Simulation summary

Re on Nb's site in amorphous Ni60Nb40, mean over sites; PBEsol on r²SCAN geometries (remark: not checked against measurements; a learned potential made the glass; only 2 sites gave a value); substitution energy (against bulk Re and bulk Nb) 0.43 eV
W-site Li in amorphous Ru$_{46}$W$_{28}$N$_{26}$, mean over sites; RPBE on r²SCAN geometries (remark: not checked against measurements; a learned potential made the glass; only 2 sites gave a value); substitution energy (against bulk Li and bulk W) 0.22 eV
Sn substituting for one Ti atom 4.6 Å beneath the Si/Ti-terminated (131) surface of C54 TiSi$_{2}$, axes a < b < c; rev-vdW-DF2 (remark: this method missed its lab check on pure metals); substitution energy (Sn taken from solid α-Sn, Ti returned to solid Ti) 4.09 eV
Cu in place of one Ti atom 5.1 Å below the Si/Ti-terminated Ti5Si3(0001) surface; BEEF-vdW on rescaled rev-vdW-DF2 geometries (remark: the same calculation in rev-vdW-DF2 missed its lab check on pure metals); substitution energy (Cu taken from solid Cu, Ti returned to solid Ti) 1.87 eV
Sb_Si defect 5.0 Å beneath the Ni/Si-terminated (010) surface of NiSi, axes b < a < c; BEEF-vdW on rescaled rev-vdW-DF2 geometries (remark: the same calculation in rev-vdW-DF2 missed its lab check on pure metals); substitution energy (Sb taken from gaseous SbH3 minus 3/2 H2, Si returned to solid Si) 0.21 eV
Rh substituted for one Ti atom 2.2 Å below the TiN(100) surface; BEEF-vdW on rescaled rev-vdW-DF2 geometries (remark: the same calculation in rev-vdW-DF2 missed its lab check on pure metals); substitution energy (Rh taken from solid Rh, Ti returned to solid Ti) 5.17 eV; segregation energy (from the like site 4.2 Å deep, negative if this site is favored) -0.38 eV
Sn in place of one Si atom 5.0 Å below the Si/Ti-terminated TiSi(210) surface, axes b < c < a; BEEF-vdW on rescaled rev-vdW-DF2 geometries (remark: the same calculation in rev-vdW-DF2 missed its lab check on pure metals); substitution energy (Sn taken from solid α-Sn, Si returned to solid Si) 2.15 eV
Ta-site Pt in amorphous Ta$_{4}$N, mean over sites; DFT (r2SCAN) (remark: not checked against measurements; a learned potential made the glass); substitution energy (against bulk Pt and bulk Ta) -0.23 eV